Calculated properties

[r2SCAN+rVV10] clean α-Al2O3(0001) surface, C atom (bonded to 2 H, N and C; one of 4 alike) of intact adsorbed Hf(NEtMe)4, coverage 0.73 per nm²: d_min(C–H) = 1.09 Å, longest C–H bond length = 1.10 Å, bond length d(C-N) = 1.49 Å, C–C bond length = 1.53 Å, height along the surface normal, measured from the adsorbate-free slab's topmost heavy atom = 2.9 Å
[harmonic transition-state theory on r2SCAN+rVV10//rev-vdW-DF2] CH2C(C)O* → CH2CO* + C* on Rh(111) (remark: the same calculation in rev-vdW-DF2 missed its lab check on barriers; the slab's lower magnetic state isn't used): log₁₀ of the forward rate constant kf (s⁻¹) at 200 °C = 7.3, log₁₀ of the forward rate constant kf (s⁻¹) at 300 °C = 8.5, log₁₀ of the forward rate constant kf (s⁻¹) at 400 °C = 9.3, log10 kb (s⁻¹ per site, unit coverages) at 300 °C = 4.3
[ωB97M-V/C-PCM//B3LYP-D4] aqueous-phase silicon–nitrogen bond hydrolysis assisted by H3PO4 in silicon nitride modeled as the Si(NH2)2F-NH2 cluster, 3 further explicit waters, etchant at 1 mol/L, associative path (remark: this method missed its lab check; ωB97M-V's Si-N barriers are far below those from measured etch rates): activation free energy at 25 °C (largest rise from the reactants or any earlier minimum, on or off the pathway) = 106.2 kJ/mol, log10 of the per-bond transition state theory rate in s⁻¹ at 25 °C in 1 M etchant = -5.8
[RPBE//r2SCAN+rVV10] amorphous SiO2 with 4.1 × 10¹⁴ F atoms/cm², etch step (*O)2SiF2 + CH3F(g) → (*O)SiF3 + *OCH3 (CH3F breaking the Si-O back bond), at the Si that starts bonded to F at 1.56, F at 1.58, O at 1.60 and O at 1.61 Å, whose 1.61 Å bond breaks, 1.45 nm² cell (remark: not checked against measurements; one patch of a glass that a learned potential made; one site of one small amorphous model; the surface is metastable, as it has a lower form): reactant adsorption energy (negative if bound) = 0.26 eV, ΔE_rxn from isolated reactants to product = 0.37 eV
[scalar-relativistic PBE0] isolated neutral Y–Bi diatomic system, lowest electronic state found, relative to the separate atoms (remark: not checked against measurements): interaction energy ΔE_int at 0.35 Å = 10893.6 eV, interaction energy ΔE_int at 0.4 Å = 7509.6 eV, interaction energy ΔE_int at 0.45 Å = 5266.1 eV, interaction energy ΔE_int at 0.5 Å = 3776.2 eV, interaction energy ΔE_int at 0.6 Å = 2089.3 eV, interaction energy ΔE_int at 0.7 Å = 1233.9 eV
[RPBE on rescaled rev-vdW-DF2 geometries] one B atom filling a single Si vacancy in the top atomic layer of the Si-terminated (011) facet of PtSi, axes b < a < c (remark: the same calculation in rev-vdW-DF2 missed its lab check on pure metals): ΔE_sub (B from BH3(g) − 3/2 H2(g), Si to Si(s)) = 0.27 eV, segregation energy ΔE_seg referenced to a like site 5.1 Å beneath the surface (negative values favour this site) = -0.28 eV
[optB88-vdW//rev-vdW-DF2] reaction SiI* + H* → HI* + Si* on Ni/Si-terminated NiSi(010) (axes b < a < c) (remark: not checked against measurements): energy change of the surface reaction, each species adsorbed on its own = 1.50 eV
[r2SCAN+rVV10 with PBEsol's Born charges and ε∞] Ruddlesden-Popper Ba2TiO4, (001) film at 0% biaxial strain, space group Fmm2, the ideal Ruddlesden-Popper cell's axes a ≤ b, single domain at 0 K and fixed strain (remark: this method missed its lab check; functionals disagree on whether it's polar; the cell is polar, so this may be a frozen ferroelectric's response): smallest principal value of the zero-frequency dielectric tensor = 19.7, median eigenvalue of the static permittivity tensor εs = 79.7, highest principal value of the static permittivity tensor = 132
[r2SCAN with HSE06 band edges] rhombohedral BaTiO3 (space group R3m, No. 160), point defect Ge(Ba): E_ZPL (electron capture, initial charge +2) = 2.08 eV, relaxation energy E_rel (electron capture, initial charge +2) = 1.84 eV, mean phonon energy Eph for capture of an electron by the +2 charge state = 22 meV, S (Huang–Rhys, lower bound) for e⁻ capture at q = +2 = 85.3, configuration-coordinate crossing-point barrier for electron capture by the +2 charge state = 0.01 eV
[harmonic transition-state theory on RPBE//rev-vdW-DF2] reaction Ni(CH2CHCH2)(Cp)* → Ni(cyclo[CCHCHCHCH])(CH2CHCH2)* + H* on Al/Ni-terminated NiAl(110) precovered with 0.6 Ni(Cp) per nm², 1.64 nm² cell (remark: DFT didn't follow the whole path; the reactant is unbound in this method, so this means little): log₁₀ of the forward rate constant kf (s⁻¹) at 200 °C = -0.5, log₁₀ of the forward rate constant kf (s⁻¹) at 300 °C = 1.7, log₁₀ of the forward rate constant kf (s⁻¹) at 400 °C = 3.3
[LAK on r2SCAN geometries] amorphous In-Ga-Zn oxide (In:Ga:Zn = 2:1:1), O atom (bonded to 2 In and 1 Ga; 2.90 Å from the defect) at an O vacancy holding one H (charge +1; as H on metal; the missing O was bonded to 1 In and 2 Ga; nearest metals In at 1.9 Å, Ga at 2.4 Å, Ga at 2.7 Å, Zn at 3.2 Å and Zn at 3.3 Å) (remark: such values missed their lab check; a learned potential made the glass): ¹⁷O NMR quadrupolar coupling parameter C_Q = -3.82 MHz
[DFT (LDA)] Mg-Si co-doped wurtzite AlN with 8.33% Mg and 8.33% Si on the cation sites, (0001) film at -1% biaxial strain, one quasi-random Al40Mg4Si4N48 cell (remark: not checked against measurements): a = 3.063 Å, c = 4.984 Å
[transition-state theory on rev-vdW-DF2//r2SCAN+rVV10] bare TiN(100) slab, reaction [CH3S]* + Ru(tmm)(CO)3 → [CH3S]Ru(tmm)(CO)2* + CO (Ru(tmm)(CO)3 = tricarbonyl(trimethylenemethane)ruthenium) at a full inhibitor layer of methanethiol (bound by MeSH → CH3S* + ½ H2; 6.2 per nm²), 1.78 nm² cell, gas at 10 Pa (remark: not checked against measurements; an unconfirmed saddle; with estimated vibrations): activation energy for reaction out of the adsorbed state from the Arrhenius equation at 250 °C = 1.87 eV, log10 of the first-order rate constant for reaction of the adsorbed species, in s⁻¹, at 250 °C = -6.8, log10 γ (γ = reaction probability per collision) at 250 °C = -21.7
[harmonic transition-state theory on rev-vdW-DF2] the reaction SiBr2CH3* → SiBrCH3* + Br* on Mo(110) (remark: this method missed its lab check on barriers; a reactant or product has no intact minimum; further bonds break past the saddle): log₁₀ of the forward rate constant kf (s⁻¹) at 200 °C = 11.1, log₁₀ of the forward rate constant kf (s⁻¹) at 300 °C = 11.3, log₁₀ of the forward rate constant kf (s⁻¹) at 400 °C = 11.5
[DFT (r2SCAN)] InGaZnO4 in the amorphous phase, O atom (bonded to 1 In, 1 Ga and 2 Zn; 2.92 Å from the defect) at an O vacancy holding one H (charge +1; as H on metal; the missing O was bonded to 2 Ga and 2 Zn; nearest metals Zn at 1.7 Å, Ga at 1.7 Å, Ga at 2.3 Å, Zn at 2.6 Å and Zn at 3.6 Å) (remark: such values missed their lab check; a learned potential made the glass): ¹⁷O NMR quadrupolar coupling parameter C_Q = 3.22 MHz, EFG tensor asymmetry = 0.58
[PBEsol on r2SCAN geometries] substitutional iridium on an tantalum site in a-TaN, mean over sites (remark: not checked against measurements; a learned potential made the glass): substitutional formation energy referenced to bulk Ir and bulk Ta = 2.83 eV
[RPBE//rev-vdW-DF2] surface-bound CHC on aluminum-terminated Al3Ti(110) (remark: the same calculation in rev-vdW-DF2 missed its lab check): formation energy w.r.t. CH4(g) + H2(g) = 3.69 eV
[one-shot HSE06 on r2SCAN+rVV10 orbitals and geometries] free-standing (101) slab of nonpolar orthorhombic (Pbcn) ZrO2 with 8 cation layers, indexed on a 5.0 × 5.6 × 5.2 Å cell, with 3 H2O taken up on each face per 41 Å² cell (remark: not checked against measurements): E(parent bulk) − E(monoclinic P21/c bulk) = 108.6 meV per cation
[ωB97X-D3(BJ)] gas-phase protolysis MoCp(CO)2(NO) + N2H4 → Mo(NH2NH)(CO)2(NO) + CpH: entropy of reaction at 298 K and 1 bar = 10.9 J/(mol K), zero-point energy correction to the reaction enthalpy = -4.7 kJ/mol
[ωB97M-V/SMD//B3LYP-D4] the aqueous cleavage of the Si-C bond of Si(OH)3-CH2SiH3 (a cluster model of SiC or SiCO) by F⁻, 1 further explicit water, etchant at 1 mol/L, associative path (remark: this method missed its lab check; B3LYP-D4 and ωB97M-V disagree, so the saddle may be misplaced; with so few waters the separated reactants lie too high, so the etchant seems too reactive): free energy of activation ΔG_act (25 °C, max. rise from reactants or any prior minimum) = 103.5 kJ/mol, log10 of the per-bond transition state theory rate in s⁻¹ at 25 °C in 1 M etchant = -5.3, log10 of the dilute-limit bimolecular TST rate constant per bond in M⁻¹ s⁻¹ at 25 °C = -3.4
[PBEsol + transition-state theory with r2SCAN vibrations] Ni2Si (space group Pnma), 0.2 at.% excess Ni (remark: the same calculation in r2SCAN missed its lab check on diffusion in compounds; a lower path may exist): diffusion activation energy Q in the b direction at 300 °C for net transport of entire formula units (not tracer diffusion) = 2.22 eV, log10 of the mass-transport (not tracer) diffusion coefficient of whole formula units in cm²/s at 100 °C along the b axis = -31.7, log10 of the mass-transport (not tracer) diffusion coefficient of whole formula units in cm²/s at 300 °C along the b axis = -21.2, log10 of the mass-transport (not tracer) diffusion coefficient of whole formula units in cm²/s at 400 °C along the b axis = -18.3
[r2SCAN+rVV10//rev-vdW-DF2] solid Ru(C5H4Br)(C5H5) (C5H4Br has SMILES Brc1ccc[cH-]1), molecular crystal, space group P21/m, 2 formula units per primitive cell (remark: the same calculation in rev-vdW-DF2 missed its lab check on differences between like compounds; melting and decomposition are ignored): log10 vapour pressure (Pa) at 25 °C = -1.5, log10 vapour pressure (Pa) at 75 °C = 1.0, log10 vapour pressure (Pa) at 125 °C = 2.8, T_sub(P_vap = 1 Torr) = 377 K
[HSE06 on r2SCAN geometries] amorphous In-Ga-O with In:Ga = 2:1, O atom (bonded to 3 In and 1 Ga at 1.94 to 2.44 Å), defect-free, quenched sample 2 (remark: such values missed their lab check; a learned potential made the glass): ¹⁷O NMR quadrupolar coupling parameter C_Q = 3.61 MHz
[r2SCAN+rVV10] supported Rh_3 cluster on NH2- and NH-covered β-Si3N4(10-10) (4.5 and 4.5 per nm², respectively), lowest flat-lying form (remark: may include a change of the surface itself; the flat form isn't level): minimum Rh–Rh distance within the cluster = 2.37 Å, shortest bond length to surface N = 2.12 Å, Bader charge transfer from the cluster to the support (positive when the cluster loses electrons) = -0.35 e, cluster-projected net spin moment, Hirshfeld scheme = 2.8 μB, adhesion energy relative to the free cluster frozen in its supported geometry (positive = bound) = 3.33 eV
[RPBE ΔSCF on r2SCAN+rVV10 geometries] pristine copper (111) substrate, surface Cu atom (bonded to 9 Cu, and to Cl and Al of the adsorbate; 0.1 Å above the adsorbate-free surface's top heavy atom; one of 2 alike) beside intact adsorbed AlCl3, coverage 1.14 per nm² (remark: its lab check passed, but had no case like this): BE(Cu 2p3/2) relative to the Fermi edge with single-line experimental calibration = 932.72 eV, copper 2p3/2 core-electron binding energy shift (ΔCEBE) from the same level in the substrate = -0.09 eV
[rev-vdW-DF2] side-chain bond scission in cyclo[C(C(CH)(CH3))CHCHC(CH3)CHCH]* to form cyclo[C(C(C)(CH3))CHCHC(CH3)CHCH]* and H* on Ru(0001): stretched C-H bond length in the TS geometry (bond breaking) = 1.58 Å, absolute value of the transition-state imaginary frequency, frozen slab = 813 cm^-1, net atomic Bader charges summed over the adsorbate in the transition state = -0.80 e, ΔE_ZPE‡ for the forward reaction = -0.11 eV
[DFT (r2SCAN)] diamond (C), Si(C)-H(i) associate, in its lowest form at each charge: relaxation volume ΔV_rel of the +1 charge state, Fermi energy at the valence band edge = 13.4 Å3, defect relaxation volume in charge state +1 at EF = E_CBM = 14.2 Å3, (dE_f/dε_∥)_min over orientations, (001) biaxial strain, tension positive, q = +1, EF = E_VBM = -675 meV/%, max. slope of formation energy vs. (001) biaxial tensile strain across orientational variants of the defect, q = +1, EF = VBM = -671 meV/%, rate of change of the formation energy with uniaxial-stress tensile strain along [110], q = +1, Fermi energy at the valence band edge, lowest value over orientations = -409 meV/%, maximum strain derivative of the defect formation energy over orientations, uniaxial tension along [110], charge state +1, Fermi level at the VBM = -253 meV/%
[scalar-relativistic r2SCAN] isolated neutral Ag–In diatomic system, lowest electronic state found, spin-unrestricted: difference between the numbers of majority- and minority-spin electrons at 1.5 Å = 2, difference between the numbers of majority- and minority-spin electrons at 1.6 Å = 0.00, difference between the numbers of majority- and minority-spin electrons at 1.8 Å = 0.00, difference between the numbers of majority- and minority-spin electrons at 2 Å = 0.00, difference between the numbers of majority- and minority-spin electrons at 2.2 Å = 0.00, difference between the numbers of majority- and minority-spin electrons at 2.4 Å = 0.00
[DFT (r2SCAN)] In2O3 in the amorphous phase, In atom (bonded to 6 O at 2.08 to 2.37 Å), defect-free, quenched sample 2 (remark: such values missed their lab check, which had only other elements; a learned potential made the glass): ¹¹⁵In quadrupolar coupling constant C_Q = -231 MHz, EFG tensor asymmetry = 0.81
[rev-vdW-DF2] adsorbed Al(N(CH3)2)3Cl on the Al–Sc-terminated (111) surface of Al3Sc: minimum bond length from adsorbed-species nitrogen to surface aluminum = 2.11 Å, d(Al–N) in the adsorbate = 1.93 Å, d(C–N) in the adsorbate = 1.49 Å, d(Al–Cl) in the adsorbate = 2.15 Å
[rev-vdW-DF2] H–Si(100)(2×1) with one Si–H bond per dimer atom, band of the antisymmetric C-H stretch of CH3 bonded to Si (6 modes per cell) at the reacting site after the step Si-H* + SiMe3(NMe2) → Si-SiMe3* + HNMe2, 1.2 nm² cell (remark: the product may have lower forms): bond length averaged over the stretching bonds = 1.102 Å
[rev-vdW-DF2] surface reaction Ta(CH3)2_ads → Ta(CH3)_ads + CH3_ads on Al3Ta(110), Al termination (remark: this method missed its lab check; the saddle has no imaginary mode on a rigid slab): energy barrier for the surface reaction from the adsorbed initial state = 0.84 eV